Crystal & Symmetry & System & Method & Remark & Result \\
\hline
(NH$_{4}$)$_{2}$NaGaF$_{6}$ & Fm$\bar{3}$m, cubic & holes in the valence band & r2SCAN+SOC & The holes are so heavy that they may hop rather than move in bands, which the calculation assumes & Seebeck coefficient (1e+18 cm⁻³ doping, 300 K) 839 μV K⁻¹; Seebeck coefficient (1e+19 cm⁻³ doping, 300 K) 640 μV K⁻¹; Seebeck coefficient (1e+20 cm⁻³ doping, 300 K) 442 μV K⁻¹; Seebeck coefficient (1e+21 cm⁻³ doping, 300 K) 244 μV K⁻¹ \\
CsI$_{3}$ (cesium iodide) & Pnma, orthorhombic & - & r2SCAN+rVV10 & - & mean Cs on-site force constant 25 N/m; mean I on-site force constant 45 N/m \\
FeP$_{3}$O$_{11}$ & C2/c, monoclinic & at 300 K & r2SCAN+U & - & κ$_{lat}$ (a axis) 3.9 W/m·K; lattice contribution to the b-axis thermal conductivity 1.5 W/m·K; c-axis phonon thermal conductivity k$_{ph}$ 2.8 W/m·K \\
Rb$_{3}$VO(CO$_{3}$)(O$_{2}$)$_{2}$ & Cm, monoclinic & - & r2SCAN & - & phonon cutoff frequency 1619 cm-1; highest long-wavelength LO phonon frequency ω$_{LO}$ 1619 cm-1; mean phonon frequency 400 cm-1; T$_{D}$ derived from the average phonon frequency 768 K; largest phonon band gap 289 cm-1; zero-point energy correction 74.4 meV/atom \\
FeTaO4 & Pbcn & at 300 K & r2SCAN+U & - & phononic part of the thermal conductivity 6.3 W/m·K; lattice contribution to thermal conductivity in the isotopically pure limit 6.3 W/m·K; phonon thermal conductivity κ$_{ph}$ in grains of size 100 nm 4.4 W/m·K; lattice heat diffusivity 2.2 mm²/s; C$_{V}$ per unit volume 2.83 MJ/(m³ K); anharmonic phonon line width in % of frequency (heat-capacity-weighted average) 2.5 \\
Cs2KMn3F12 & C2/c & - & r2SCAN+U and HSE06 & - & wavenumber of the highest-lying longitudinal polar phonon 694 cm-1 \\
Ba6TeSe2S3 & C2/m & - & r2SCAN and r2SCAN+rVV10 & - & high-frequency dielectric constant 4.75; ionic part of the relative permittivity 7.84; optical index n 2.18; double refraction 0.007; normal-incidence reflectance below the band gap 0.138; optical polarizability 56.4 Å³ per formula unit \\
Bi2Si3O9 & P63/m & - & r2SCAN & - & mass-specific heat capacity at 300 K 0.367 J/(g K) \\
Ba$_{8}$HfTi$_{7}$O$_{24}$ (barium hafnium titanium oxide) & I4mm, tetragonal & - & r2SCAN & - & spontaneous polarization 33.1 μC/cm2; upper-bound estimate of the polarization reversal barrier E$_{b}$ 4.9 meV/atom; upper limit on the depth of the polar energy well 4.9 meV/atom; upper bound on the ideal switching field 2.8 MV/cm; energy of the nonpolar reference structure relative to the polar phase 4.9 meV/atom \\
Cs$_{2}$Ni$_{3}$S$_{4}$ (cesium nickel sulfide) & P6$_{3}$/mmc, hexagonal & - & r2SCAN+rVV10 & - & distance between the nearest nickel and sulfur atoms 2.20 Å; distance between the nearest cesium and sulfur atoms 3.50 Å \\
L12 Pt3Zn & Pm-3m & - & r2SCAN & - & electrical resistivity at 300 K 15.0 μΩ cm \\
Zr$_{2}$NiP$_{2}$ (zirconium nickel phosphide) & P6$_{3}$/mmc, hexagonal & - & r2SCAN & - & Zr c-axis RMS displacement at 298 K 0.064 Å; root mean square atomic displacement (Zr, ⊥ c, 298 K) 0.067 Å; Ni c-axis RMS displacement at 298 K 0.085 Å; root mean square atomic displacement (Ni, ⊥ c, 298 K) 0.060 Å; P c-axis RMS displacement at 298 K 0.071 Å; root mean square atomic displacement (P, ⊥ c, 298 K) 0.061 Å \\
Ca(OH)Cl & P6$_{3}$mc, hexagonal & - & r2SCAN & signs depend on the cell's orientation & piezoelectric stress constant (e$_{15}$) -0.18 C m⁻²; piezoelectric stress constant (e$_{31}$) 0.23 C m⁻²; piezoelectric stress constant (e$_{33}$) -0.86 C m⁻² \\
CuAu-ordered Ga$_{2}$AsP & - & - & r2SCAN & - & maximum longitudinal piezoelectric stress coefficient 0.23 C m⁻²; longitudinal piezoelectric d constant maximised over direction 1.7 pC/N; largest shear piezoelectric modulus d 3.0 pC/N; magnitude of the piezoelectric charge constant under hydrostatic pressure 0.0 pC/N; longitudinal piezoelectric g constant maximised over direction 15.5 mV m/N; largest squared electromechanical coupling coefficient for thickness vibration 0.3 % \\
K3Tl3SnO8 & R-3m & - & r2SCAN & - & O c-axis RMS displacement at 298 K 0.094 Å; root mean square atomic displacement (O, ⊥ c, 298 K) 0.089 Å \\
β1-Cu$_{3}$Al & Fm$\bar{3}$m, cubic & electrons as charge carriers & r2SCAN+SOC & The undoped crystal's own electrons and holes change the coefficient by 10 μV/K or more up to 10²¹ per cm³ at 300 K, up to 10²¹ at 600 K and up to 10²¹ at 900 K, and the second set's often at heavier doping and lower temperature too. Those values hang on the overlap, and on giving electrons and holes the same relaxation time. r2SCAN can close a real gap & (PF/τ)_max (300 K) 0.00098 ×10¹⁰ W/(m K² s); (PF/τ)_max (600 K) 0.0051 ×10¹⁰ W/(m K² s); (PF/τ)_max (900 K) 0.0085 ×10¹⁰ W/(m K² s) \\